First-principles data

formula; space group; case; method; remark; result
strontium indium rhenium oxide (Sr2InReO6); P21/c; -; DFT (r2SCAN); -; largest single-site spin moment (m_max) 1.093 Bohr magnetons
intermetallic Ta5RhPt4; P4/mmm; -; MACE-MPA-0 (machine-learned potential); -; formation energy from the elements -0.62 eV atom⁻¹
La5Au; P4/mmm; Ca substituting for La (next to 12 La), 1 in 20; DFT-PBEsol; -; near-Fermi-level density of states (DOS, window half-width ≈ 0.4 eV) 1.325 states/eV per atom
Nb2AsP; Cm; -; BLYP; -; calculated band gap 0.00 eV
nickel rhodium sulfide (NiRh2S4); I41/amd; As replacing S, sublattice concentration 1/16; DFT (r2SCAN); -; near-Fermi-level density of states (DOS, window half-width ≈ 0.4 eV) 0.554 states/eV per atom
Fe3Pt2Ni3; Pmmm; neutral Fe-on-Pt antisite, 32-atom cell; DFT-PBEsol; -; "near-Fermi-level density of states (DOS, window half-width ≈ 0.4 eV) 0.879 states/eV per atom; electron spin polarization in an energy window around EF -38.33 %; total spin magnetic moment of the cell 46.59 Bohr magnetons; largest single-site spin moment (m_max) 2.982 Bohr magnetons"
cubic inverse perovskite Ca3GeO; -; Sc replacing Ca, sublattice concentration 1/24; DFT (r2SCAN); -; "a-axis length 4.699 Å; lattice volume change on a per-atom basis -1.065 %"
SrMg6La5; Immm; -; DFT-PBEsol; -; "near-Fermi-level density of states (DOS, window half-width ≈ 0.4 eV) 1.020 states/eV per atom; Voigt–Reuss–Hill shear modulus 19.99 GPa; Young's modulus E in the Hill approximation 50.09 GPa; Voigt-Reuss-Hill Poisson ratio ν_VRH 0.253; aggregate compressional wave velocity VP 3.793 km/s; speed of sound (shear waves, polycrystal) 2.181 km/s"
intermetallic HfZn3Ga3; R-3m; -; HSEsol; -; calculated band gap 0.00 eV
Ca2MnNi4As3; P-4m2; neutral H interstitial, 30-atom cell; DFT (r2SCAN); not the ground state; largest displacement of a host atom 0.113 Å
Al2NP; P-4m2; neutral Cu interstitial defect, 32-atom host supercell; HISS; -; near-Fermi-level density of states (DOS, window half-width ≈ 0.4 eV) 0.063 states/eV per atom
YGaO3; C2/c; -; GW (G0W0@HSE06); -; "calculated largest energy gap near the Fermi level 5.920 eV; calculated occupied-unoccupied gap 5.920 eV"